DFT results

Task: estimate the r²SCAN result for an O atom (bonded to 1 In, 1 Ga and 1 Zn; 3.57 Å from the defect) at interstitial H (charge +1; as a hydroxyl; nearest metals Ga at 2.4 Å, In at 2.7 Å, Ga at 2.8 Å, In at 2.8 Å and In at 2.8 Å) in amorphous In-Ga-Zn oxide (In:Ga:Zn = 4:2:3) (remark: not checked against measurements; a learned potential made the glass; without the cell's charged background, about 0.2 eV higher per unit of positive charge; with the core hole its sign may differ).
Answer: O 1s binding energy shift in the initial-state approximation, relative to the O mean in the pristine film -0.18 eV and initial-state contribution to the O 1s binding energy shift, referenced to the same atom with no defect present 0.18 eV

Q: What does r²SCAN give for an O atom (of a hydroxyl; neighbours Ga at 1.95 Å (which has 4 O), Zn at 2.07 Å (5 O), Zn at 2.36 Å (5 O); H at 0.968 Å; 0.97 Å from the defect) at interstitial H (charge +1; as a hydroxyl; nearest metals Ga at 2.3 Å, Zn at 2.6 Å, Zn at 2.9 Å, Zn at 3.6 Å and Zn at 3.6 Å) in amorphous InGaZnO4 of low density (5.53 g/cm³) (remark: not checked against measurements; a learned potential made the glass; includes a lasting rearrangement of the glass; without the cell's charged background, about 0.2 eV higher per unit of positive charge; with the core hole its sign may differ)?
A: The O 1s binding energy shift in the initial-state approximation, relative to the O mean in the pristine film is 1.03 eV and the initial-state contribution to the O 1s binding energy shift, referenced to the same atom with no defect present is 1.49 eV.

Task: estimate the r²SCAN result for an O atom (bonded to 2 Ga and 1 Zn; 2.89 Å from the defect) at an O vacancy (charge 0; the missing O was bonded to 2 Ga and 2 Zn; nearest metals Ga at 1.6 Å, Ga at 1.7 Å, Zn at 2.6 Å, Zn at 2.8 Å and Zn at 3.3 Å) in gallium zinc oxide (amorphous, 1 Ga per 2 Zn) (remark: not checked against measurements; a learned potential made the glass; includes a lasting rearrangement of the glass; with the core hole its sign may differ).
Answer: O 1s binding energy shift in the initial-state approximation, relative to the O mean in the pristine film 0.00 eV and initial-state contribution to the O 1s binding energy shift, referenced to the same atom with no defect present -0.30 eV

Task: estimate the r²SCAN result for an O atom (bonded to 4 Zn; 3.28 Å from the defect) at interstitial H (charge +1; as a hydroxyl; nearest metals Zn at 2.5 Å, Zn at 2.5 Å, In at 2.7 Å, Ga at 2.9 Å and Zn at 3.0 Å) in amorphous In-Ga-Zn oxide (In:Ga:Zn = 1:3:6) (remark: not checked against measurements; a learned potential made the glass; the structure isn't a minimum in HSE06; without the cell's charged background, about 0.2 eV higher per unit of positive charge; with the core hole its sign may differ).
Answer: O 1s binding energy shift in the initial-state approximation, relative to the O mean in the pristine film 0.18 eV and initial-state contribution to the O 1s binding energy shift, referenced to the same atom with no defect present 0.43 eV

Task: estimate the r²SCAN result for an O atom (neighbours Zn at 2.02 Å (which has 4 O), In at 2.08 Å (5 O), In at 2.12 Å (5 O), In at 2.32 Å (6 O); 2.94 Å from the defect) at an O vacancy holding one H (charge +1; as H on metal; the missing O was bonded to 4 In; nearest metals In at 2.1 Å, In at 2.2 Å, In at 2.8 Å, Zn at 3.2 Å and In at 3.2 Å) in indium zinc oxide (amorphous, 1 In per 1 Zn) (remark: not checked against measurements; a learned potential made the glass; includes a lasting rearrangement of the glass; without the cell's charged background, about 0.2 eV higher per unit of positive charge; with the core hole its sign may differ).
Answer: O 1s binding energy shift in the initial-state approximation, relative to the O mean in the pristine film 0.14 eV and initial-state contribution to the O 1s binding energy shift, referenced to the same atom with no defect present 0.62 eV

Task: estimate the r²SCAN result for an O atom (bonded to 3 In and 1 Zn; 2.94 Å from the defect) at an O vacancy holding one H (charge +1; as H on metal; the missing O was bonded to 2 In, 1 Ga and 1 Zn; nearest metals Zn at 2.0 Å, In at 2.1 Å, Ga at 2.3 Å, In at 2.5 Å and Zn at 3.2 Å) in amorphous indium gallium zinc oxide with an atomic ratio of In:Ga:Zn = 3:1:2 (remark: not checked against measurements; a learned potential made the glass; without the cell's charged background, about 0.2 eV higher per unit of positive charge; with the core hole its sign may differ).
Answer: O 1s binding energy shift in the initial-state approximation, relative to the O mean in the pristine film 0.21 eV and initial-state contribution to the O 1s binding energy shift, referenced to the same atom with no defect present 0.06 eV

Task: estimate the r²SCAN result for an O atom (bonded to 2 Ga; to 1 In and 2 Ga without the defect; 3.54 Å from the defect) at an O vacancy (charge 0; the missing O was bonded to 2 In and 2 Zn; nearest metals Zn at 1.7 Å, In at 2.2 Å, In at 2.6 Å, Zn at 3.0 Å and Ga at 3.1 Å) in amorphous indium gallium zinc oxide with an atomic ratio of In:Ga:Zn = 1:1:2 (remark: not checked against measurements; a learned potential made the glass; with the core hole its sign may differ).
Answer: O 1s binding energy shift in the initial-state approximation, relative to the O mean in the pristine film -0.33 eV and initial-state contribution to the O 1s binding energy shift, referenced to the same atom with no defect present -0.26 eV

Q: What does r²SCAN give for an O atom (bonded to 3 Ga; 3.12 Å from the defect) at interstitial H (charge +1; as a hydroxyl; nearest metals Ga at 2.4 Å, Ga at 2.5 Å, Ga at 2.8 Å, Ga at 3.3 Å and Ga at 3.3 Å) in amorphous form of Ga<sub>2</sub>O<sub>3</sub> (remark: not checked against measurements; a learned potential made the glass; includes a lasting rearrangement of the glass; without the cell's charged background, about 0.2 eV higher per unit of positive charge; with the core hole its sign may differ)?
A: The O 1s binding energy shift in the initial-state approximation, relative to the O mean in the pristine film is 0.51 eV and the initial-state contribution to the O 1s binding energy shift, referenced to the same atom with no defect present is 0.02 eV.

Task: estimate the r²SCAN result for an O atom (bonded to 1 In and 2 Ga; to 2 In and 1 Ga without the defect; 2.46 Å from the defect) at interstitial H (charge -1; as H on metal; nearest metals In at 1.8 Å, In at 2.2 Å, Ga at 2.9 Å, In at 3.0 Å and Zn at 3.7 Å) in amorphous In-Ga-Zn oxide (In:Ga:Zn = 3:1:1) (remark: not checked against measurements; a learned potential made the glass; usually not the lowest form at this charge; includes a lasting rearrangement of the glass; without the cell's charged background, about 0.2 eV higher per unit of positive charge; with the core hole its sign may differ).
Answer: O 1s binding energy shift in the initial-state approximation, relative to the O mean in the pristine film -0.36 eV and initial-state contribution to the O 1s binding energy shift, referenced to the same atom with no defect present -0.28 eV

Task: estimate the r²SCAN result for an O atom (bonded to 2 Ga and 1 Zn; to 1 Ga and 2 Zn without the defect; 2.02 Å from the defect) at an O vacancy (charge 0; the missing O was bonded to 3 Ga; nearest metals Ga at 1.4 Å, Ga at 1.7 Å, Ga at 1.9 Å, Zn at 3.5 Å and Zn at 3.5 Å) in amorphous indium gallium zinc oxide with an atomic ratio of In:Ga:Zn = 1:3:2 (remark: not checked against measurements; a learned potential made the glass; with the core hole its sign may differ).
Answer: O 1s binding energy shift in the initial-state approximation, relative to the O mean in the pristine film -0.14 eV and initial-state contribution to the O 1s binding energy shift, referenced to the same atom with no defect present 0.33 eV

Task: estimate the r²SCAN result for an O atom (bonded to 3 In; 3.81 Å from the defect) at interstitial H (charge -1; as H on metal; nearest metals In at 1.8 Å, Zn at 1.9 Å, In at 2.7 Å, Zn at 2.8 Å and Zn at 3.6 Å) in amorphous indium gallium zinc oxide with an atomic ratio of In:Ga:Zn = 5:1:3 (remark: not checked against measurements; a learned potential made the glass; usually not the lowest form at this charge; without the cell's charged background, about 0.2 eV higher per unit of positive charge; with the core hole its sign may differ).
Answer: O 1s binding energy shift in the initial-state approximation, relative to the O mean in the pristine film -0.47 eV and initial-state contribution to the O 1s binding energy shift, referenced to the same atom with no defect present -0.06 eV

Task: estimate the r²SCAN result for an O atom (neighbours Ga at 1.86 Å (which has 4 O), Ga at 2.04 Å (4 O), Zn at 2.13 Å (4 O), In at 2.20 Å (6 O); 2.71 Å from the defect) at an O vacancy holding two H (charge 0; as two H on metals; the missing O was bonded to 1 In and 2 Ga; nearest metals Ga at 1.8 Å, In at 2.1 Å, Ga at 2.5 Å, Zn at 3.3 Å and Ga at 3.4 Å) in amorphous indium gallium zinc oxide with an atomic ratio of In:Ga:Zn = 2:3:1 (remark: not checked against measurements; a learned potential made the glass; with the core hole its sign may differ).
Answer: O 1s binding energy shift in the initial-state approximation, relative to the O mean in the pristine film 0.09 eV and initial-state contribution to the O 1s binding energy shift, referenced to the same atom with no defect present 0.25 eV

Task: estimate the r²SCAN result for an O atom (bonded to 3 In and 1 Zn; to 2 In and 2 Zn without the defect; 2.60 Å from the defect) at interstitial H (charge +1; as a hydroxyl; nearest metals Zn at 2.4 Å, In at 2.6 Å, Zn at 2.6 Å, Ga at 2.7 Å and In at 2.8 Å) in amorphous indium gallium zinc oxide with an atomic ratio of In:Ga:Zn = 2:1:1 (remark: not checked against measurements; a learned potential made the glass; includes a lasting rearrangement of the glass; without the cell's charged background, about 0.2 eV higher per unit of positive charge; with the core hole its sign may differ).
Answer: O 1s binding energy shift in the initial-state approximation, relative to the O mean in the pristine film -0.58 eV and initial-state contribution to the O 1s binding energy shift, referenced to the same atom with no defect present -0.42 eV

Q: What does r²SCAN give for an O atom (bonded to 2 In and 2 Zn; 3.91 Å from the defect) at an O vacancy (charge 0; the missing O was bonded to 1 In and 3 Zn; nearest metals In at 1.3 Å, Zn at 1.7 Å, Zn at 2.4 Å, Zn at 2.6 Å and Zn at 3.5 Å) in indium zinc oxide (amorphous, 1 In per 2 Zn) (remark: not checked against measurements; a learned potential made the glass; with the core hole its sign may differ)?
A: The O 1s binding energy shift in the initial-state approximation, relative to the O mean in the pristine film is -0.30 eV and the initial-state contribution to the O 1s binding energy shift, referenced to the same atom with no defect present is -0.01 eV.

Q: What does r²SCAN give for an O atom (neighbours Ga at 1.90 Å (which has 3 O), Ga at 2.14 Å (4 O), In at 2.19 Å (6 O), In at 2.37 Å (6 O); 2.61 Å from the defect) at an O vacancy (charge 0; the missing O was bonded to 1 In and 2 Ga; nearest metals Ga at 1.6 Å, Ga at 1.9 Å, In at 2.0 Å, Ga at 3.2 Å and In at 3.2 Å) in indium gallium oxide (amorphous, 3 In per 1 Ga) (remark: not checked against measurements; a learned potential made the glass; with the core hole its sign may differ)?
A: The O 1s binding energy shift in the initial-state approximation, relative to the O mean in the pristine film is 0.20 eV and the initial-state contribution to the O 1s binding energy shift, referenced to the same atom with no defect present is 0.30 eV.

Q: What does r²SCAN give for an O atom (bonded to 1 Ga and 3 Zn; 2.88 Å from the defect) at an O vacancy (charge +2; the missing O was bonded to 1 Ga and 3 Zn; nearest metals Ga at 2.5 Å, Zn at 2.6 Å, Zn at 2.7 Å, Zn at 2.8 Å and Ga at 3.6 Å) in gallium zinc oxide (amorphous, 1 Ga per 1 Zn) (remark: not checked against measurements; a learned potential made the glass; includes a lasting rearrangement of the glass; without the cell's charged background, about 0.2 eV higher per unit of positive charge; with the core hole its sign may differ)?
A: The O 1s binding energy shift in the initial-state approximation, relative to the O mean in the pristine film is 0.58 eV and the initial-state contribution to the O 1s binding energy shift, referenced to the same atom with no defect present is 0.47 eV.

Q: What does r²SCAN give for an O atom (bonded to 3 In; 3.10 Å from the defect) at an O vacancy holding two H (charge 0; as two H on metals; the missing O was bonded to 2 In, 1 Ga and 1 Zn; nearest metals Zn at 1.9 Å, Ga at 2.1 Å, In at 2.5 Å, In at 3.1 Å and In at 3.6 Å) in amorphous indium gallium zinc oxide with an atomic ratio of In:Ga:Zn = 3:2:1 (remark: not checked against measurements; a learned potential made the glass; with the core hole its sign may differ)?
A: The O 1s binding energy shift in the initial-state approximation, relative to the O mean in the pristine film is -0.48 eV and the initial-state contribution to the O 1s binding energy shift, referenced to the same atom with no defect present is 0.03 eV.

Q: What does r²SCAN give for an O atom (bonded to 2 In and 2 Zn; 3.10 Å from the defect) at an O vacancy (charge +2; the missing O was bonded to 3 In; nearest metals In at 2.1 Å, In at 2.3 Å, In at 2.9 Å, Zn at 2.9 Å and Zn at 3.1 Å) in indium zinc oxide (amorphous, 1 In per 5 Zn) (remark: not checked against measurements; a learned potential made the glass; includes a lasting rearrangement of the glass; without the cell's charged background, about 0.2 eV higher per unit of positive charge; with the core hole its sign may differ)?
A: The O 1s binding energy shift in the initial-state approximation, relative to the O mean in the pristine film is -0.35 eV and the initial-state contribution to the O 1s binding energy shift, referenced to the same atom with no defect present is 0.06 eV.

Task: estimate the r²SCAN result for an O atom (bonded to 3 In and 1 Zn; 3.18 Å from the defect) at an O vacancy (charge 0; the missing O was bonded to 4 In; nearest metals In at 1.8 Å, In at 2.0 Å, In at 2.8 Å, In at 2.8 Å and In at 3.7 Å) in indium zinc oxide (amorphous, 5 In per 1 Zn) (remark: not checked against measurements; a learned potential made the glass; the structure isn't a minimum in HSE06; it may ionize in a larger cell; includes a lasting rearrangement of the glass; with the core hole its sign may differ).
Answer: O 1s binding energy shift in the initial-state approximation, relative to the O mean in the pristine film 0.01 eV and initial-state contribution to the O 1s binding energy shift, referenced to the same atom with no defect present -0.17 eV

Task: estimate the r²SCAN result for an O atom (bonded to 2 In and 1 Ga; 3.30 Å from the defect) at an O vacancy (charge 0; the missing O was bonded to 1 In, 1 Ga and 1 Zn; nearest metals In at 1.9 Å, Zn at 2.0 Å, Ga at 2.0 Å, Zn at 3.2 Å and Zn at 3.3 Å) in amorphous indium gallium zinc oxide with an atomic ratio of In:Ga:Zn = 1:1:4 (remark: not checked against measurements; a learned potential made the glass; it may ionize in a larger cell; with the core hole its sign may differ).
Answer: O 1s binding energy shift in the initial-state approximation, relative to the O mean in the pristine film -0.02 eV and initial-state contribution to the O 1s binding energy shift, referenced to the same atom with no defect present -0.02 eV

Q: What does r²SCAN give for an O atom (bonded to 3 In and 1 Ga; 3.36 Å from the defect) at interstitial H (charge +1; as a hydroxyl; nearest metals In at 2.6 Å, In at 2.7 Å, In at 2.7 Å, In at 3.0 Å and Ga at 3.0 Å) in indium gallium oxide (amorphous, 1 In per 1 Ga) (remark: not checked against measurements; a learned potential made the glass; includes a lasting rearrangement of the glass; without the cell's charged background, about 0.2 eV higher per unit of positive charge; with the core hole its sign may differ)?
A: The O 1s binding energy shift in the initial-state approximation, relative to the O mean in the pristine film is 0.67 eV and the initial-state contribution to the O 1s binding energy shift, referenced to the same atom with no defect present is -0.12 eV.